Calculated properties

Crystal, System, Method, Remark, Result
reaction Ni(CH2CHCH2)Cp(g) + 3/2 CH3OH(g) → Ni(s) + 8/3 CH3CHCH2(g) + 3/2 CO(g), -, optB88-vdW//rev-vdW-DF2, "this method missed its lab check, putting depositions too far uphill", electronic reaction energy -0.11 eV; reaction free energy with each gas at 1 bar (200 °C) -1.68 eV; reaction free energy with each gas at 1 bar (300 °C) -1.98 eV; reaction free energy with each gas at 1 bar (400 °C) -2.27 eV
reaction Ti(N(CH3)2)3Cp(g) + 4 SiH2I2(g) → TiSi2(s) + CpH(g) + 2 SiI4(g) + 3 CH3NCH2(g) + 5 H2(g), -, optB88-vdW//rev-vdW-DF2, "this method missed its lab check, putting depositions too far uphill", electronic reaction energy 4.37 eV; reaction free energy with each gas at 1 bar (200 °C) 0.25 eV; reaction free energy with each gas at 1 bar (300 °C) -0.48 eV; reaction free energy with each gas at 1 bar (400 °C) -1.22 eV
reaction Ir(acac)(CO)2(g) + 27/2 O3(g) → Ir(s) + 7 CO2(g) + 27/2 O2(g) + 7/2 H2O(g), acac: acetylacetonate, optB88-vdW//rev-vdW-DF2, "this method missed its lab check, putting depositions too far uphill", electronic reaction energy -46.82 eV; reaction free energy with each gas at 1 bar (200 °C) -52.97 eV; reaction free energy with each gas at 1 bar (300 °C) -54.29 eV; reaction free energy with each gas at 1 bar (400 °C) -55.58 eV
the reaction Mo(PF3)6(g) + 2 N2O(g) → Mo(s) + 2 POF3(g) + 4 PF3(g) + 2 N2(g), -, optB88-vdW//rev-vdW-DF2, "this method missed its lab check, putting depositions too far uphill", electronic reaction energy -3.10 eV; reaction free energy with each gas at 1 bar (200 °C) -7.38 eV; reaction free energy with each gas at 1 bar (300 °C) -8.18 eV; reaction free energy with each gas at 1 bar (400 °C) -8.97 eV
reaction RhCp(CO)2(g) + 29/6 O3(g) → Rh(s) + 7 CO2(g) + 5/2 H2O(g), -, r²SCAN+rVV10//rev-vdW-DF2, "this method missed its lab check, putting depositions too far uphill", electronic reaction energy -39.91 eV; reaction free energy with each gas at 1 bar (200 °C) -41.81 eV; reaction free energy with each gas at 1 bar (300 °C) -42.27 eV; reaction free energy with each gas at 1 bar (400 °C) -42.71 eV
reaction Cu(P(CH3)3)(acac)(g) + Al(CH3)3(g) → Cu(s) + Al(acac)(CH3)2(g) + P(CH3)3(g) + CH3(g), acac: acetylacetonate, r²SCAN+rVV10//rev-vdW-DF2, "this method missed its lab check, putting depositions too far uphill", electronic reaction energy -0.86 eV; reaction free energy with each gas at 1 bar (200 °C) -1.46 eV; reaction free energy with each gas at 1 bar (300 °C) -1.56 eV; reaction free energy with each gas at 1 bar (400 °C) -1.66 eV
the reaction W(C6H6)2(g) + 12 O3(g) → W(s) + C6H6(g) + 6 CO2(g) + 3 H2(g) + 12 O2(g), -, r²SCAN+rVV10//rev-vdW-DF2, "this method missed its lab check, putting depositions too far uphill", electronic reaction energy -47.37 eV; reaction free energy with each gas at 1 bar (200 °C) -53.62 eV; reaction free energy with each gas at 1 bar (300 °C) -54.87 eV; reaction free energy with each gas at 1 bar (400 °C) -56.11 eV
the reaction Pt(CH3)2(cod)(g) + 45/4 O2(g) → Pt(s) + 10 CO2(g) + 13/2 H2(g) + 5/2 H2O(g), "cod: 1,5-cyclooctadiene", RPBE//rev-vdW-DF2, "this method missed its lab check, putting depositions too far uphill", electronic reaction energy -44.18 eV; reaction free energy with each gas at 1 bar (200 °C) -48.91 eV; reaction free energy with each gas at 1 bar (300 °C) -49.71 eV; reaction free energy with each gas at 1 bar (400 °C) -50.53 eV
"reaction Mo(C6H6)2(g) + 4 SiH3Cl(g) → MoSi2(s) + 2 C6H6(g) + 2 SiCl2(g) + 6 H2(g), per Mo(C6H6)2 consumed", -, r²SCAN+rVV10//rev-vdW-DF2, "this method missed its lab check, putting depositions too far uphill", electronic reaction energy 0.04 eV